r²SCAN gives Fe$_{3}$SnAl$_{2}$ in P4/mmm, #123 (lattice parameters set to Fe$_{3}$GaAl$_{2}$ values) (remark: doubtful: it relaxed to a cell whose proportions differ from the given one's by over 8%) a net magnetic moment of 0.88 μB per atom. GW (G₀W₀@PBEsol) predicts that B2 RhAl in Pm-3m has a calculated band gap of 0.00 eV. DFT-LDA predicts that TiW2Ru in Immm has a density of states within about 0.2 eV of the Fermi level of 0.631 states/eV per atom and a mean Fermi velocity of 5.185 10⁵ m/s. r²SCAN gives Sr2ZrTiO6 in C2/m (remark: doubtful) a mean electron effective mass of 0.76 electron masses. DFT-LDA predicts that HfCu$_{4}$Zn in F$\bar{4}$3m, #216 (remark: doubtful: it includes the strain energy of another functional's geometry) has a formation energy of -0.16 eV per atom. GGA-PBEsol predicts that BaCaHgF$_{6}$ in Imm2, #44 has a mean electron effective mass of 0.71 electron masses. DD-RSH-CAM gives Sb2S2Te in C2/m a calculated band gap of 1.17 eV. MS2 gives BNbO4 in F-43m a formation energy of -2.50 eV per atom. r²SCAN gives Ir$_{3}$Ni$_{3}$Ge$_{2}$Si in P$\bar{6}$2m, #189 a volume of 12.7 Å³ per atom. r²SCAN gives TiCu$_{2}$Sb in P4/mmm, #123 a density of states within about 0.2 eV of the Fermi level of 0.424 states/eV per atom, a mean Fermi velocity of 4.788 10⁵ m/s, a Drude plasma energy (mean over directions) of 4.340 eV, a Drude plasma energy (in the basal plane) of 4.656 eV, a Drude plasma energy (along c) of 3.624 eV and a resistivity times mean free path, ρλ (mean over directions) of 13.67 10⁻¹⁶ Ω m². DFT-LDA predicts that ZrRuPdGa in I$\bar{4}$m2, #119 has a volume of 15.3 Å³ per atom. r²SCAN predicts that NaHClBr in Cm (+1.5% biaxial strain in the (100) plane) (remark: doubtful: two programs disagree under PBEsol; without LO-TO splitting) has a highest zone-center phonon frequency of 1357 cm⁻¹. GGA-PBEsol gives FrKI2 in R-3m (-3% biaxial strain in the (0001) plane) a volume of 49.1 Å³ per atom. HSE gives BaSr$_{4}$N$_{2}$Se$_{2}$ in C2/m, #12 a lowest optical phonon at the zone centre (negative if imaginary) of 24.70 cm⁻¹. Stillinger-Weber (force field) predicts that Cd$_{3}$Zn$_{2}$S$_{4}$Se in R3m, #160 (-1.5% uniaxial strain parallel to [11$\bar{2}$0]) has a volume of 23.0 Å³ per atom. PBEsol on HSE06 bands+SOC predicts that chalcopyrite magnesium germanium diphosphide has an electron mobility at 300 K (mean over directions) of 427.0 cm²/(V s), an electron mobility at 300 K (in the basal plane) of 472.9 cm²/(V s), an electron mobility at 300 K (along c) of 335.0 cm²/(V s), a hole mobility at 300 K (mean over directions) of 306.1 cm²/(V s), a hole mobility at 300 K (in the basal plane) of 246.2 cm²/(V s) and a hole mobility at 300 K (along c) of 425.9 cm²/(V s).